First-principles data

compound & case & functional & remark & most stable defect charge state at the valence-band edge of 4H-SiC [e] & thermodynamically stable charge state with the Fermi level at the 4H-SiC CBM [e] \\
\hline
Si dangling bond (backed by three C) with P in place of the Si near the interface of SiO2 on the polar faces of 4H-SiC (model 3) & 0.7 Å from the SiO₂/4H-SiC(0001) Si-face interface (interface 1), on the 4H-SiC side & HSE06 & one site in one model; shallow levels aren't counted & 1 & 0.00 \\